## amorphous InGaZnO4, O atom (bonded to 2 Ga and 1 Zn; 3.36 Å from the defect) at interstitial H (charge -1; as a hydroxyl; nearest metals Zn at 2.4 Å, Ga at 2.5 Å, Ga at 2.5 Å, In at 2.7 Å and Zn at 3.2 Å)
LAK on r2SCAN geometries results
remark: such values missed their lab check; a learned potential made the glass; metals trap two of the electrons, and in HSE06 such forms are almost never as stable as charge +1; includes a lasting rearrangement of the glass
C_Q(¹⁷O): 5.35 MHz